Calculated properties

In2SSe, P dopant on a Se site in a sheet, 1 out of 9; DFT-PBEsol; net spin moment of the cell: 1 μB; largest spin moment on one atom: 0.258 μB
MoSi2-type FeAl2 [I4/mmm], Ag substituting for Fe, 11.1% Ag; DFT-PBE; net spin moment of the cell: 0.969 μB; largest spin moment on one atom: 0.351 μB
BiSbSeTe2, neutral vacant Sb site in a sheet, 35 atoms per supercell; DFT-HSE06 (remark: doubtful); net spin moment of the cell: 1 μB
monoclinic As4In5P [Cm], neutral vacant In site (site 1 of 5), 30 atoms per supercell; DFT (LDA); net spin moment of the cell: 1 μB; largest spin moment on one atom: 0.207 μB
hafnon (HfO4Si), Nb dopant on a Hf site, 25% Nb doping; mBJ; net spin moment of the cell: 1 μB; largest spin moment on one atom: 0.928 μB
monoclinic GeN4Si2 [P2_1/m], neutral vacant N site (site 4 of 4), 28 atoms per supercell; optB88-vdW (remark: doubtful); net spin moment of the cell: 0.474 μB; largest spin moment on one atom: 0.183 μB
trigonal Al2As5Ga4Sb [P3m1], Be dopant on an Al site (site 2 of 2), 12.5% Be doping; DFT (LDA) (remark: doubtful); net spin moment of the cell: 0.000 μB; largest spin moment on one atom: 0.000 μB
stannite Cu2Se4SnZn, vanadium dopant on a Sn site, 1 out of 4; DFT-PBE; net spin moment of the cell: 0.928 μB; largest spin moment on one atom: 1.247 μB
rhombohedral AlAsGaSb [R3m], neutral As antisite on the Ga site, (0001) biaxial strain ε = +0.8% (indexed on the ordered crystal's axes), 28 atoms per cell; DFT-PBE (remark: doubtful); net spin moment of the cell: 0.235 μB; largest spin moment on one atom: 0.024 μB
orthorhombic BiNb2O10Ta [Amm2], Mo dopant on a Nb site (site 1 of 2), 1 out of 4; DFT (LDA); net spin moment of the cell: 0.992 μB; largest spin moment on one atom: 0.153 μB
zinc-blende GaP [F-43m], neutral Ga antisite on the P site, 32 atoms per supercell; DFT-r2SCAN (remark: doubtful: the moment doesn't fit the electron count, so bands are partly filled on this k-mesh); net spin moment of the cell: 0.889 μB; largest spin moment on one atom: 0.095 μB
monoclinic Al2GaIn3N6 [Cm], C dopant on a N site (site 4 of 4), 1 out of 24; DFT-PBEsol (remark: doubtful: the moment doesn't fit the electron count, so bands are partly filled on this k-mesh); net spin moment of the cell: 0.784 μB; largest spin moment on one atom: 0.188 μB
orthorhombic Al5LiO8 [Pmna], neutral vacant Al site (site 3 of 3), 28 atoms per supercell; DFT-PBE; net spin moment of the cell: 3 μB; largest spin moment on one atom: 0.512 μB
B4 MgO, neutral vacant Mg site, +2.25% biaxial strain in the (0001) plane, 36-atom supercell; DFT-PBE; net spin moment of the cell: 2 μB; largest spin moment on one atom: 0.357 μB
orthorhombic CGe5Si6 [Pmm2], B dopant on a Si site (site 2 of 4), 1 out of 12; DFT-PBE (remark: doubtful); net spin moment of the cell: 0.110 μB; largest spin moment on one atom: 0.015 μB
InBAlAs3 [Imm2], neutral Al interstitial, 30-atom cell; DFT-PBEsol (remark: doubtful: the moment doesn't fit the electron count, so bands are partly filled on this k-mesh); net spin moment of the cell: 0.784 μB; largest spin moment on one atom: 0.035 μB
monoclinic Al3GaO8Zn2 [Cm], neutral vacant Zn site (site 2 of 2), 28 atoms per supercell; vdW-DF2; net spin moment of the cell: 2 μB; largest spin moment on one atom: 0.497 μB
rhombohedral Be3CdS2Te2 [R3m], neutral vacant Cd site, 32 atoms per supercell; r2SCAN+D3(BJ) (remark: doubtful); net spin moment of the cell: 0.001 μB
kesterite Cu2S4SnZn, Mn dopant on a Cu site (site 2 of 2), 12.5% Mn-doped, under -0.8% (001) epitaxial strain; DFT-PBEsol (remark: doubtful: the moment doesn't fit the electron count, so bands are partly filled on this k-mesh); net spin moment of the cell: 4.37 μB; largest spin moment on one atom: 3.801 μB
monoclinic HfS3 [P2_1/m], Sc dopant on a Hf site, +1.5% (001) epitaxial strain, dopant fraction 1/8; DFT (LDA) (remark: doubtful); net spin moment of the cell: 0.001 μB; largest spin moment on one atom: 0.000 μB
trigonal Hf2S6Ti [P-3m1], In dopant on a Hf site, 25% In doping; DFT (LDA) (remark: doubtful); net spin moment of the cell: 0.081 μB; largest spin moment on one atom: 0.021 μB
CsH2PO4 [P21/m], neutral O interstitial, 32-atom cell; DFT-HSE06; net spin moment of the cell: 2 μB
Ba2MnMoO6 [I4/mmm], neutral Ba vacancy, 30-atom cell; DFT-PBE; net spin moment of the cell: 13 μB
Li3BN2 [I41/amd], O substituting for N, 1 in 8; DFT-PBEsol (remark: doubtful); net spin moment of the cell: 0.970 μB
Ga2BAs3 [P3m1], neutral B interstitial, 24-atom cell; PBE0 (remark: doubtful); net spin moment of the cell: 0.500 μB; largest spin moment on one atom: 0.050 μB
trigonal AlCuTi [P3m1], neutral Cu antisite on the Ti site, 27 atoms per supercell; DFT-PBE (remark: doubtful); net spin moment of the cell: 0.002 μB; largest spin moment on one atom: 0.002 μB
MoSeTe [P-6m2], neutral Se-on-Mo antisite (next to 6 Se), 24-atom cell; r2SCAN+rVV10 (remark: doubtful); net spin moment of the cell: 0.222 μB; largest spin moment on one atom: 0.097 μB
Cs2PtF6 [Fm-3m], neutral Pt vacancy, 36-atom cell; DFT-PBEsol; net spin moment of the cell: 4 μB; largest spin moment on one atom: 0.654 μB
rhombohedral CsLaS2 [R-3m], neutral vacant Cs site, (0001) biaxial strain ε = +2% (indexed on the ordered crystal's axes), 28 atoms per cell; DFT-PBEsol; net spin moment of the cell: 0.999 μB; largest spin moment on one atom: 0.080 μB
cubic SrTiO3 [Pm-3m], neutral Sr vacancy, 35-atom cell; DFT-r2SCAN; net spin moment of the cell: 2 μB; largest spin moment on one atom: 0.112 μB
AuBe5-type Ni5Zr, neutral Ni antisite on the Zr site, 24 atoms per supercell; r2SCAN+rVV10; net spin moment of the cell: 9.685 μB; largest spin moment on one atom: 0.940 μB
CrAl3O6 [R3], Si substituting for Al (site 2 of 3), 1 in 12; DFT-PBE; net spin moment of the cell: 13 μB; largest spin moment on one atom: 3.040 μB